Simulation summary

| Compound | Symmetry | Case | Functional | Remark | Result |
|---|---|---|---|---|---|
| Hf3PtAl3Ge2 | P-62m | (10-10) face, 5.9 Å slab | HSE12s | - | E_vac − EF 3.5 eV |
| Fe3PtNi4 | Cmmm | - | r²SCAN | - | D_calc 10.57 g/cm3; mean NN distance 2.530 Å; a-axis lattice constant 5.117 Å; lattice parameter b 10.24 Å; c 3.583 Å; average distance from Fe to its 12 nearest neighbors 2.546 Å |
| Y2Ni2Ga | Immm | (010) face, 13.2 Å slab | GGA-PBEsol | - | electronic density of states near the Fermi level (within about 0.2 eV) 0.819 states/eV per atom |
| ordered Hg0.25Cd0.75S | Amm2 | - | vdW-DF3-opt1 | - | average volume per atom 25 Å³/atom |
| LaNi2PN | Cmcm | - | GGA-PBEsol | - | electronic density of states near the Fermi level (within about 0.4 eV) 0.659 states/eV per atom |
| Na5H4F | R-3m | neutral Na interstitial, 30-atom cell, from the pure elements | SCAN+rVV10 | doubtful: it includes the strain energy of another functional's geometry | E_form 3.3 eV |
| Ag2S3 | Fdd2 | (100) face, 6.0 Å slab | DFT-LDA | - | valence band maximum below the vacuum level 5.7 eV |
| In5Ga3Te2Se6 | Cm | - | DFT-LDA | - | calculated E_gap 0.4 eV |
| B24C5As | Cm | middle pair | GGA-PBEsol | doubtful: the reference from which the result counts may be unsound | pair interaction energy (negative = attractive) 0.330 eV |
| Sn2PtSe6 | C2/m | sheet, 1 ML | DFT-LDA | - | E_vac − E_CBM 4.8 eV |
| Ti6MoCo5 | Immm | - | MACE-MPA-0 (machine-learned potential) | without LO-TO splitting | top zone-centre optical mode 303 cm^-1 |
| Ca3PtZn8 | R-3m | neutral Ca vacancy defect (20-fold site), supercell of 48 atoms | GGA-PBEsol | - | electronic density of states near the Fermi level (within about 0.4 eV) 0.442 states/eV per atom |
| TiCrAs | P-62m | (10-10) face, 22.7 Å slab | r²SCAN | doubtful | calculated E_gap 0.0 eV |
| Ca3Ag2Zn | P4/mmm | (101) face, 10.3 Å slab | GGA-PBEsol | - | E_vac − EF 3.2 eV |
| NbMo3S3Se5 | Cm | - | DFT-LDA | - | electronic density of states near the Fermi level (within about 0.4 eV) 0.338 states/eV per atom |
| zircon GdVO4 | - | (100) face, 7.2 Å slab | GGA-PBEsol | - | highest spin magnetic moment among all atomic sites 6.855 Bohr magnetons |
| MgZnS2 | Pnma | - | DFT-LDA | doubtful: it includes the strain energy of another functional's geometry | heat of formation -1.1 eV atom⁻¹ |
| USb | Fm-3m | (001) face, 15.2 Å slab | PBEsol+SOC | - | E_vac − EF 3.9 eV |
| ScFe4Ga | F-43m | - | r²SCAN | - | electronic density of states near the Fermi level (within about 0.4 eV) 0.773 states/eV per atom; near-EF spin polarization -35.75 %; highest spin magnetic moment among all atomic sites 2.560 Bohr magnetons |
| SrCaHgP2 | Cmc21 | (110) face, 12.3 Å slab | HSE | - | mean NN distance 2.705 Å; film thickness t from the outermost nuclear positions 11.61 Å; smallest interatomic separation 2.498 Å |
| ordered Mg0.5Cd0.5Te | C2/m | - | r2SCAN+D4+SOC | - | calculated E_gap 0.0 eV |
| BaTiO3 | Amm2 | Y atom occupying a Ba lattice site, 1 in every 8 substituted | r2SCAN+SOC | doubtful: it includes the strain energy of another functional's geometry | energy of substitution -0.2 eV |
| Sr2GeO4 | P21/m | (100) face, 10.8 Å slab | r²SCAN | - | calculated E_gap 3.8 eV |
| Ca2Cu3Zn | P63/mmc | (10-10) face, 9.2 Å slab | HSE | - | calculated E_gap 0.0 eV |
| C15 ZrMo2 | Fd-3m | - | rSCAN | - | electronic density of states near the Fermi level (within about 0.4 eV) 0.564 states/eV per atom |
| Sc2GaSn3 | I41/amd | - | HSE | - | calculated E_gap 0.0 eV |
| WRu12 | Im-3 | Au atom occupying a Ru lattice site, 1 in every 24 substituted | mBEEF | - | electronic density of states near the Fermi level (within about 0.4 eV) 1.051 states/eV per atom |
| MnFe2Co2Ni7 | P4/mmm | Al atom occupying a Co lattice site, 1 in every 8 substituted | GGA-PBEsol | - | electronic density of states near the Fermi level (within about 0.4 eV) 0.921 states/eV per atom; near-EF spin polarization -20.93 %; net magnetic moment of the simulation cell (spin only) 60.83 Bohr magnetons; highest spin magnetic moment among all atomic sites 3.129 Bohr magnetons |
| In4Ga3As2Sb5 | P1 | neutral As vacancy defect (next to 4 Ga and 2 In), supercell of 28 atoms | GAM | - | electronic density of states near the Fermi level (within about 0.4 eV) 0.454 states/eV per atom |
| Sc4AuZnGa2 | R-3m | Cd atom occupying a Zn lattice site, 1 in every 4 substituted | r²SCAN | - | energy of substitution 0.3 eV |
| Sr2Zn2In5Ga | Amm2 | - | GGA-PBEsol | - | average volume per atom 24 Å³/atom |
| SrRhGa | P4/nmm | (101) face, 15.0 Å slab | MVS | - | E_vac − EF 3.7 eV |